Computed values

We ran LAK ΔSCF on r2SCAN geometries on a Ga atom (neighbours O at 1.86, 1.88, 1.89, 2.09 and 2.11 Å; nearest metal Zn at 2.96 Å) in glassy InGaZnO4 (defect-free, quenched sample 1) (remark: not checked against measurements; a learned potential made the glass) and found that its core-electron binding energy shift ΔCEBE of Ga 2p from the Ga mean in the defect-free film is -0.01 eV.
When Tc_Si in alpha-quartz SiO2 in P3_221 (in its lowest form at each charge) is calculated with DFT-HSE06 (remark: the supercell may bias an open shell's anisotropy; not checked against measurements), the lowest principal value of the force dipole tensor at defect charge q = -1, Fermi level at the top of the valence band (positive when it dilates the crystal) is 0.3 eV, the elastic dipole P_mid (intermediate eigenvalue, positive for outward expansion of the crystal), charge -1, EF = VBM is 5.4 eV and the most positive principal value of the elastic dipole tensor for charge state -1, Fermi level pinned at the VBM (positive for an expansive defect) is 14.3 eV.